Calculated properties

Q: What does PBEsol ΔSCF on r²SCAN+rVV10 geometries give for a Cl atom (in BCl2; bonded to B, and to Zr of the surface; one of 2 alike) of the adsorbed product of the step O-H* + BCl3 → O-BCl2* + HCl on hydroxylated monoclinic ZrO2(-111), with 4.5 bridging OH per nm² (coverage 0.75 per nm²) (remark: not checked against measurements; the product may have lower forms)?
A: The core-level Cl 2p3/2 binding-energy shift (relative to Cl bonded to B in gaseous BCl3) is -3.17 eV.

Q: What does TASK give for an interstitial H defect in the near-interface region of an amorphous HfO2/monolayer MoS2 stack (0.4 Å on the monolayer MoS2 side of interface 2, bonded to 1 oxygen at charge +1 but to 1 sulfur at charge -1) (remark: one site in one model; the same calculation in HSE06 missed its lab check)?
A: The effective correlation energy U (charge 0) is -2.39 eV.

Task: estimate the RPBE result for a single Nb adatom on θ-TaN(0001), with a full layer of NH in the places of the next N (remark: the same calculation in r2SCAN+rVV10 missed its lab check on barriers; the adatom is metastable, as it's lower once it enters or rearranges the surface; it has partly or wholly broken a bond of the surface; an idealized termination).
Answer: hopping diffusion barrier in the easiest direction 1.922 eV

Task: estimate the r²SCAN result for a Ga atom (bonded to 4 O; 2.70 Å from the defect) at interstitial H (charge +1; as a hydroxyl; nearest metals Ga at 2.5 Å, Ga at 2.7 Å, Ga at 2.7 Å, In at 2.7 Å and Ga at 3.3 Å) in amorphous In-Ga mixed oxide with a molar In-to-Ga ratio of 1:2 (remark: such values missed their lab check; a learned potential made the glass).
Answer: quadrupole coupling C_Q of ⁷¹Ga 13.8 MHz and field-gradient asymmetry η 0.59

Q: What does RPBE//rev-vdW-DF2 give for the reaction Hf(N(CH3)2)2(NH2)(Cp)* → Hf(HN(CH3)2)(N(CH3)2)Cp(NH)* on Hf/N-terminated HfN(100) (remark: this method puts whole depositions too far uphill)?
A: The reaction energy (each species adsorbed separately) is 0.66 eV.

Q: What does rev-vdW-DF2 give for I loss from adsorbed ScI3 to give ScI2* and I* on Al/Sc-terminated Al3Sc(111) with 16.4 atoms/nm² of predeposited Al (lateral cell area: 1.16 nm²) (remark: this method missed its lab check on clean surfaces' barriers; the barrier may be too high, as the path starts above the reactants' lowest state; the saddle has no imaginary mode on a rigid slab; the surface itself rearranges; the saddle is mainly another motion than the bond's breaking)?
A: The energy of the transition state relative to the gas-phase reactant is -2.42 eV and the energy of the transition state less that on the clean surface, both relative to the gas is 0.48 eV.

Task: estimate the RPBE on r²SCAN geometries result for a Cd substitutional on Rh in RhSi (space group Pnma, No. 62) (chemical-potential range limited by precipitation of the pure elements or by vacancies forming spontaneously, without other compounds as competing phases) (remark: not checked against measurements).
Answer: solution energy (Rh-rich, Cd from bulk Cd) 2.80 eV and solution energy (Si-rich, Cd from bulk Cd) 1.22 eV

Q: What does r²SCAN on HSE06 geometries give for an Al substitutional on Ge complexed with a N substitutional on O in α-quartz GeO2 (charge +1, spin 1/2, about C1 symmetry, nucleus: O with 1 Al at 1.70 Å and 1 Ge at 1.71 Å, 2.56 Å from the atom with the most spin)?
A: The quadrupole coupling eQVzz/h of ¹⁷O is -5.26 MHz and the net spin on the atom (in its Voronoi cell) is 0.018 electrons.

Q: What does r²SCAN ΔSCF on r²SCAN+rVV10 geometries give for a C atom (in a molecule with no bond to the surface; bonded to 2 H, N and C; one of 4 alike) of intact adsorbed SiH2(NEt2)2 on β-Si3N4(0001) surface with 6.0 NH2 and 6.0 NH groups per nm² (surface coverage 0.67 nm⁻²) (remark: its lab check passed, but had no case like this)?
A: The core-level C 1s binding energy (from the vacuum level of the adsorbate-free surface, calibrated to one measured line) is 290.04 eV.

Q: What does RPBE//r²SCAN+rVV10 give for the reaction Zr* + 4 F* + 3 H2(g) → Zr vacancy + ZrH3F(g) + 3 HF(g) at a top Zr atom (originally bonded to 6 F) on amorphous ZrF4 (1.39 nm² cell) (remark: r2SCAN+rVV10 missed its lab check on which materials etch; one site of one small amorphous model)?
A: The overall reaction energy per atom removed is 8.02 eV.

Q: What does RPBE give for Al on Ge's site next to P on Ge's site in diamond-cubic Ge (space group Fd-3m) (at the measured lattice, charge 0, C3v symmetry, local vibrational mode: the 2nd highest of 3, 2-fold degenerate)?
A: The harmonic wavenumber (64-site cell, one k-point) is 375 cm-1.

Task: estimate the r²SCAN+rVV10 result for a single Co adatom on Ru(0001) with Au in a quarter of its top layer (remark: the slab's magnetism may be an artefact; the added element's arrangement is assumed).
Answer: distance to the nearest Ru atom (at the easiest hop's saddle) 2.32 Å, height above the clean surface's outermost atom (at the easiest hop's saddle) 1.77 Å, Bader charge (at the easiest hop's saddle) 0.35 e and magnitude of its Hirshfeld spin moment (at the easiest hop's saddle) 2.24 μB

Task: estimate the DD-PBE0 on HSE06 geometries result for a Cd substitutional on Al in AlN (charge 0, spin 1/2, about C3v symmetry, nucleus: N with 3 Al at 1.90 Å and 1 Cd at 2.26 Å, with the most spin).
Answer: isotropic ¹⁴N hyperfine coupling a 15.8 MHz, axial ¹⁴N hyperfine coupling b (A∥ = a + 2b) 28.1 MHz, quadrupole coupling eQVzz/h of ¹⁴N 5.18 MHz and net spin on the atom (in its Voronoi cell) 0.578 electrons

Q: What does HSE give for Be on B's site next to a vacancy of N in BN (space group F-43m) (charge -1, spin 1/2, about Cs symmetry, nucleus: N with 3 B at 1.52 to 1.53 Å and 1 Be at 1.70 Å, 4.06 Å from the atom with the most spin)?
A: The net p spin on the atom (in its PAW sphere) is 0.008 electrons.

Task: estimate the r²SCAN molecular dynamics result for one impact of a neutral 25 eV Ar atom on hydroxylated m-HfO2(-111) slab, 2.3 OH nm⁻² terminal and 2.3 OH nm⁻² bridging, after exchanging 4.6 OH per nm² for Cl (incidence normal to the surface, impact site 0.1 Å from the uppermost Hf atom, passing 1.97 Å from Cl sitting 1.2 Å above the top and 0.10 Å from Hf sitting 0.3 Å below the top, target at 0 K, depths relative to the host's topmost atom, positive down) (remark: the total energy wasn't well conserved; one trajectory, not a mean).
Answer: gain in potential energy (at 369.7 fs) 6.22 eV

Q: What does r²SCAN give for silicon dangling bond with two N neighbors and one O neighbor, near the interface between Si(001) and Si4O5N2 (1.9 Å into the amorphous Si4O5N2 from interface 1, total charge 0, reaction: Si• + HF → Si-F + H) (remark: one path at one site in one model; the bonds that change differ from those named; may include a change elsewhere in the stack; not checked against measurements)?
A: The reaction energy from separated reactants to separated products is -0.83 eV.

Q: What does r²SCAN give for B at the Ir(111)/TaN(0001) coincidence interface with N-terminated WC-type TaN (area per solute 1.02 nm², supercell with 16:13 surface cells, rotation angle 13.9°, in-plane strains in TaN of 2.7% and 2.7%) (remark: not checked against measurements; an idealized interface, with no sites tried inside the TaN; the fracture surfaces are metastable)?
A: The free-surface segregation energy from an interstitial site in bulk Ir (negative if bound) (solute on the Ir fracture surface) is -1.99 eV.

Q: What does r²SCAN give for an H atom (of a hydroxyl; nearest O at 0.969 and 2.04 Å; its O has Ga at 1.87 Å (which has 4 O), Ga at 2.29 Å (5 O)) at interstitial H (charge -1; as a hydroxyl; nearest metals Ga at 2.4 Å, Ga at 2.6 Å, Ga at 2.7 Å, Ga at 2.7 Å and Ga at 2.8 Å) in amorphous In-Ga mixed oxide with a molar In-to-Ga ratio of 1:5 (remark: such values missed their lab check, which had only other elements; a learned potential made the glass; metals trap two of the electrons, and in HSE06 such forms are almost never as stable as charge +1)?
A: The quadrupole coupling C_Q of ²H is 0.285 MHz and the field-gradient asymmetry η is 0.06.

Q: What does r²SCAN give for a Ga substitutional on Al complexed with a Mg substitutional on Al in corundum (Al2O3) (charge state -1) (remark: such values missed their lab check)?
A: The initial-state O 1s binding-energy shift from the perfect crystal (one atom 1.4 Å from the defect's centre, the lower in value of 2 sorts there) is -0.93 eV, the initial-state O 1s binding-energy shift from the perfect crystal (one atom 1.4 Å from the defect's centre, the higher in value of 2 sorts there) is -0.66 eV, the initial-state O 1s binding-energy shift from the perfect crystal (one atom 2.3 Å from the defect's centre, the lower in value of 2 sorts there) is -0.88 eV, the initial-state O 1s binding-energy shift from the perfect crystal (one atom 2.3 Å from the defect's centre, the higher in value of 2 sorts there) is -0.40 eV, the initial-state O 1s binding-energy shift from the perfect crystal (one atom 2.6 Å from the defect's centre, the lower in value of 2 sorts there) is -0.98 eV and the initial-state O 1s binding-energy shift from the perfect crystal (one atom 2.6 Å from the defect's centre, the higher in value of 2 sorts there) is -0.15 eV.

Task: estimate the r²SCAN result for amorphous SiO2 with one OH group to six Si, containing one interstitial Ga atom (in charge state +2, E_F = (E_VBM + E_CBM)/2, averaged over the most favourable site per cell) (remark: not checked against measurements; the glass is a bond-switching model).
Answer: solution energy (against bulk Ga) 3.40 eV and solution energy (against a free Ga atom) 0.57 eV

Q: What does ωB97M-V//ωB97X-D3(BJ) give for the gas-phase dissociative ionization e⁻ + W(CO)5(PMe3) → W(CO)4(PMe3)⁺ + CO + 2 e⁻ (remark: not checked against measurements; far from the other functionals)?
A: The thermochemical threshold energy at 0 K is 8.90 eV.

Q: What does rev-vdW-DF2 give for an ordered monolayer of the sulfonic acid C12H26O3S (R-SO3H → RSO3* + H*, R = dodecyl, H* on a surface anion) on bare rutile SnO2(110) (remark: not checked against measurements; sensitive to the slab's thickness; a small difference, which magnifies errors; at one density or more, not every molecule is bonded to the surface)?
A: The reaction energy per added molecule (on going from 3.11 to 4.66 per nm², negative if favourable) is -1.9 eV.

Task: estimate the binary-encounter-Bethe (BEB) theory on G0W0 levels//ωB97X-D3(BJ) result for gaseous ScCl2(OSiMe3) (name: dichloro(trimethylsiloxo)scandium) (remark: not checked against measurements).
Answer: electron-impact ionization rate coefficient (Maxwellian electrons, kT = 2 eV) 4.4e-16 m³/s, electron-impact ionization rate coefficient (Maxwellian electrons, kT = 3 eV) 4.3e-15 m³/s, electron-impact ionization rate coefficient (Maxwellian electrons, kT = 5 eV) 3.1e-14 m³/s and electron-impact ionization rate coefficient (Maxwellian electrons, kT = 10 eV) 1.7e-13 m³/s

Task: estimate the HSE06 on r²SCAN geometries result for an In atom (bonded to 6 O at 2.13 to 2.48 Å) in amorphous In-Ga oxide (In:Ga = 2:1) (defect-free, quenched sample 6) (remark: such values missed their lab check, which had only other elements; a learned potential made the glass).
Answer: quadrupole coupling C_Q of ¹¹⁵In 255 MHz